compound; space group; system; functional; remark; result
gas-phase reaction of Ta((CH3)3CN)(N(CH3)2)3 with SiHCl3 giving Ta((CH3)3CN)(N(CH3)2)2(SiCl3) and HN(CH3)2; -; -; r²SCAN-D4//ωB97X-D3(BJ); not checked against measurements; ΔrH(298 K) 46.0 kJ mol⁻¹
bare bixbyite In2O3(111); -; Hf atom (bonded to 4 N, and to O of the surface) of intact adsorbed Hf(NEtMe)4, coverage 0.56 per nm²; PBEsol ΔSCF on r²SCAN+rVV10 geometries; "its lab check passed, but had no case like this; its calibration, in a metal, may not carry over; less sure for a transition metal in a compound"; Hf 4f7/2 core-level binding energy (CLBE, from the surface's pre-adsorption vacuum level, aligned to one measured peak) 20.60 eV
Si40O70 model of amorphous SiOₓ with x = 1.75; -; one NH3 molecule, lowest-energy interstitial site of one cell, centre 2.49 Å from the nearest pristine host atom, shortest contact with the host H···O 2.21 Å, static configuration; r²SCAN+rVV10; the glass is a bond-switching model; "7th highest harmonic frequency of the guest (host atoms fixed) 580 cm⁻¹; 8th highest harmonic frequency of the guest (host atoms fixed) 560 cm⁻¹; 9th highest harmonic frequency of the guest (host atoms fixed) 250 cm⁻¹; 10th highest harmonic frequency of the guest (host atoms fixed) 230 cm⁻¹; 11th highest harmonic frequency of the guest (host atoms fixed) 210 cm⁻¹; 12th highest harmonic frequency of the guest (host atoms fixed) 160 cm⁻¹"
MgO; Fm-3m; C on O's site, net spin 2 μB at charge +2 and 3 μB at charge +1; HISS; "one charge is never the lowest (negative U); a lower electronic state was found; one vibration describes it poorly; such values missed their lab check"; "1D effective phonon energy ħΩ, charge +2, +2/+1 CCD 126 meV; Huang–Rhys factor for lattice relaxation after the charge-state change +2 → +1, evaluated in charge state +1 100; 1D effective phonon energy ħΩ, charge +1, +2/+1 CCD 49 meV"
Ir; Fm-3m; cleavage through a sheet of Zr on Ir sites in the (111) plane, 3.91 Zr per nm² or 1 per 4 primitive cells of the plane, neutral cell, cut between atomic planes 2.22 Å apart; RPBE on rescaled r²SCAN geometries; the same calculation in r2SCAN missed its lab check; "change in relaxed cleavage energy per zirconium atom (energy of segregation from the crystal to the cleaved surface, negative means embrittlement) -0.22 eV; relative change in relaxed W_sep vs. the pure crystal -3.3 %"
amorphous SiO2 with 4.1 Si-CH3 per nm²; -; one impact of a neutral 25 eV H atom, incident along the normal, on a line that passes 0.98 Å from H 1.2 Å above the top and 1.54 Å from H 1.4 Å above the top, slab at 0 K; r²SCAN molecular dynamics; "not checked against measurements; the slab is thin for this impact; one trajectory, not a mean; a learned potential made the glass"; "exit angle of the transmitted H (from the normal) 43 degrees; scattering angle of the transmitted H (from its incident direction) 43 degrees"
the reaction AlH3(N(CH3)3)* → AlH3* + N(CH3)3* on Al-terminated γ-TiAl(110) precovered with 17.5 Al per nm²; -; 1.37 nm² cell; RPBE//rev-vdW-DF2; -; "Ea from the adsorbed reactant 0.81 eV; transition-state energy referenced to the vapor-phase reactant 0.29 eV; transition-state destabilisation relative to the clean surface, both energies referenced to the gas (positive = less stable) 0.50 eV"
amorphous mixed oxide of indium, gallium and zinc in the atomic proportions 2:3:1; -; "Zn atom (bonded to 3 O; to 4 O without the defect; 1.77 Å from the defect) at an O vacancy (charge 0; the missing O was bonded to 2 Ga and 1 Zn; nearest metals Ga at 1.5 Å, Zn at 1.8 Å, In at 2.5 Å, Ga at 3.0 Å and Zn at 3.2 Å)"; r2SCAN; "such values missed their lab check; a learned potential made the glass; the sign means little, as η is near 1"; "⁶⁷Zn NQCC (C_Q) -15.5 MHz; asymmetry parameter η of the electric field gradient tensor 0.92"
β-Si3N4(0001) with 6.0 NH2 and 6.0 NH per nm²; -; etch step (*N)2(*NH)SiF + HF(g) + HF(g) → (*N)2SiF2···*NH2 + HF(g) (HF adding across the Si-N back bond (to *NH), with a second HF as the proton's relay), 1.50 nm² cell; r²SCAN+rVV10; "not checked against measurements; a proton is already shared or passed in the adsorbed state"; total binding energy of the two co-adsorbed molecules before reaction (negative if bound) -1.72 eV
O interstitial in amorphous In-Zn-O (In:Zn = 5:1); -; site where the 0 charge state forms a peroxide anion, one O coordinated to three In at 2.19, 2.20 and 2.64 Å, the other to two In at 2.13 and 2.29 Å; r2SCAN; "a learned potential made the glass; not checked against measurements, and a related check on crystals missed; the RPA puts such levels lower in energy; one site in one model; includes a lasting rearrangement of the glass"; (0/2-) CTL below the CBM 0.39 eV
isolated Nb adatom on Os(0001) at an A step (square microfacet); -; -; transition-state theory on RPBE with r²SCAN+rVV10's prefactor; the same calculation in r2SCAN+rVV10 missed its lab check on barriers; "rate constant k(25 °C) per path for descent of the step by hopping 0.00040 s⁻¹; rate constant k(100 °C) per path for descent of the step by hopping 0.62 s⁻¹; rate constant k(250 °C) per path for descent of the step by hopping 2700 s⁻¹; rate constant k(400 °C) per path for descent of the step by hopping 280000 s⁻¹"
cubic AlAs; F-43m, No. 216; Si_Al at the Al core of the 30° Shockley partial dislocation, Burgers vector 1/6⟨112⟩, line along ⟨110⟩, glide plane (111), core structure: glide set, with its core atoms paired along the line, one defect per 16.1 Å of line; HSE06 on r²SCAN geometries; "the same calculation in r2SCAN missed its lab check in Si; includes the potential of a charged line, which depends on the cell"; Eb to the dislocation (q = +1, Eb > 0 attractive) 1.07 eV